First-principles data

Compound & Space group & Case & Functional & Remark & Result & observed \\
\hline
CoPt2Al & P4/mmm & Pb substituting for Al, 1 in 8 & GGA-PBEsol & - & substitution energy 2.83 eV & - \\
ZnSiO3 & Ibam, #72 & Se replacing Si, 1 in every 8 substituted & HSE & - & computed widest DOS gap near the Fermi level E_F 4.952 eV; computed HOMO-LUMO energy gap ΔE_HL 4.952 eV & - \\
In2Te3 & C2/m, #12 & - & r²SCAN+D3(BJ)-ATM & - & computed VBM–CBM gap 1.01 eV & In2Te3 (F-43m): band gap = 1.0 eV (298 K) \\
Zn2TiO4 & Imma, #74 & Ga replacing Zn (4-fold site), 1 in every 8 substituted & r²SCAN & doubtful: the moment doesn't fit the electron count, so bands are partly filled on this k-mesh & computed widest DOS gap near the Fermi level E_F 1.624 eV; computed HOMO-LUMO energy gap ΔE_HL 0.000 eV & undoped Zn2TiO4 (cubic inverse spinel, Fd-3m): optical gap = 3.56 eV (direct Tauc plot, phase assigned within multiphase powder, diffuse reflectance Tauc plot) \\